DFT results

crystal & space group & system & functional & remark & result \\
\hline
NiAs-type AlP & - & Ge atom occupying an Al lattice site (GeAl), sublattice concentration 1/36 & r2SCAN & doubtful & density of states within about 0.4 eV of the Fermi level 0.173 states/eV per atom \\
HfPtPd2 & Cmcm & neutral Pd vacancy, 32-atom cell & HSE06 & - & density of states within about 0.4 eV of the Fermi level 0.235 states/eV per atom \\
FeS$_{4}$Yb$_{2}$ & I4$_{1}$/amd & - & PBEsol+SOC & 4f moments left out & density of states within about 0.4 eV of the Fermi level 0.505 states/eV per atom; largest spin moment on one atom 3.185 μB; largest orbital moment on one atom, in size 0.121 μB \\
Ge$_{3}$La$_{2}$Pt$_{2}$ & P2$_{1}$/m & Si atom occupying a Ge lattice site (SiGe) (3-fold site), sublattice concentration 1/12 & PBEsol & - & density of states within about 0.4 eV of the Fermi level 0.415 states/eV per atom \\
In$_{3}$NSb$_{2}$ & I-4m2 & - & HISS & - & density of states within about 0.4 eV of the Fermi level 0.100 states/eV per atom \\
AuBi$_{2}$Y & P4/mmm & neutral Bi vacancy (VBi), supercell of 32 atoms & HSE06 & - & density of states within about 0.4 eV of the Fermi level 0.383 states/eV per atom \\
Ca2NiAgC & P4/mmm & neutral C-on-Ni antisite, 30-atom cell & r2SCAN & - & density of states within about 0.4 eV of the Fermi level 0.399 states/eV per atom \\
B1 CZr & - & Li atom occupying a Zr lattice site (LiZr), sublattice concentration 1/16 & HSE06 & - & density of states within about 0.4 eV of the Fermi level 0.219 states/eV per atom \\
BBaIr$_{2}$P & I4mm & - & PBEsol & - & density of states within about 0.4 eV of the Fermi level 0.273 states/eV per atom \\
Au$_{3}$Pd$_{3}$Sc & R-3 & - & HSE06 & - & density of states within about 0.4 eV of the Fermi level 0.353 states/eV per atom \\
CoHfSi & Pnma & W atom occupying a Hf lattice site (WHf), sublattice concentration 1/8 & PBEsol & - & density of states within about 0.4 eV of the Fermi level 0.631 states/eV per atom \\
V4CoOs3 & Im-3m & - & LDA & - & density of states within about 0.4 eV of the Fermi level 1.220 states/eV per atom; spin polarisation near the Fermi level 0.52 %; shear modulus (Hill average) 106.2 GPa; Young's modulus (Hill average) 285.5 GPa; highest zone-centre vibration of the computed cell 293.5 cm⁻¹; largest spin moment on one atom 1.253 μB \\
Ag$_{3}$As$_{2}$O$_{8}$ & P-1 & - & r²SCAN+SOC & - & density of states within about 0.4 eV of the Fermi level 0.318 states/eV per atom \\
Pd$_{2}$Pt$_{5}$Y & Pbam & - & r²SCAN+SOC & - & density of states within about 0.4 eV of the Fermi level 0.944 states/eV per atom \\
CaSc$_{4}$Se$_{5}$ & C2/m & - & LDA & - & density of states within about 0.4 eV of the Fermi level 0.485 states/eV per atom \\
CoFeTa$_{4}$ & I422 & neutral H at an interstitial site (H$_\text{i}$), supercell of 24 atoms & HISS & - & density of states within about 0.4 eV of the Fermi level 0.602 states/eV per atom \\